Simulation summary

r2SCAN on HSE06 geometries gives Ga-site Mn (MnGa) in zinc-blende GaAs (charge -1, spin 5/2, about Td symmetry, nucleus: As with 4 Ga at 2.44 to 2.45 Å, 6.2 Å from the atom with the most spin, mean of 12 alike) a C$_Q$(⁷⁵As) of -9.83 MHz and a spin density integrated over the atom's Voronoi cell of 0.008 electrons. optB88-vdW//rev-vdW-DF2 predicts that the reaction Ti(CH3)2Cp2* + H* → Ti(CH3)Cp2* + CH4* on Si-terminated C49-TiSi2(021) (axes a < c < b) (remark: the same calculation in rev-vdW-DF2 missed its lab check; the saddle is only one stage's, and another may be higher; the barrier may be far too high, as the path may not begin at the reactant's lowest pose; DFT didn't follow the whole path) has an activation barrier from reactants adsorbed at infinite separation of 1.37 eV.